Calculated properties

| crystal | space group | system | theory | remark | result |
|---|---|---|---|---|---|
| Tl2Pb2S3 | C2/m | - | BEEF-vdW | - | calculated E_gap 0.76 eV |
| Ta3Nb3Ir2 | R32 | - | r2SCAN | - | D_calc 14.71 g/cm^3; avg. NN distance rNN 2.645 Å; lattice constant a 7.275 Å; c 8.912 Å; mean Ta-site bond distance (CN = 14) 2.988 Å |
| CaMnCr4Se8 | F-43m | uniaxial strain ε = -0.5% along [111] | r2SCAN+rVV10 | - | net magnetization 1.21 μ_B/atom |
| BaCaAg2P2 | P-3m1 | - | PBEsol | doubtful: the gap is so narrow that the bands may be crossed or inverted | calculated minimum direct energy gap 0.437 eV |